HSE06 ΔSCF on r2SCAN+rVV10 geometries gives a surface Ga atom (bonded to 5 O; 1.4 Å below the adsorbate-free surface's top heavy atom) beside intact adsorbed Si2Cl6 on amorphous InGaZnO4 surface at a coverage of 6.9 OH per nm² (0.86 nm⁻² coverage) (remark: its lab check passed, but had no case like this; one small patch, and a learned potential made the glass; the surface is metastable, as it has a lower form; at best metastable, as a reacted form is lower; a bond of the surface opens) a core-level Ga 2p3/2 binding-energy shift (relative to the substrate's own line) of -0.19 eV.